DFT results

ωB97M-V//ωB97X-D3(BJ) gives vapor-phase BCl3 addition to MoO2Cl2 producing MoO(BCl2O)Cl3 (remark: not checked against measurements; part of the path wasn't followed, so the barrier may be higher) a ΔH‡ (298 K, singlet, vs. separated reactants) of 6.3 kJ/mol.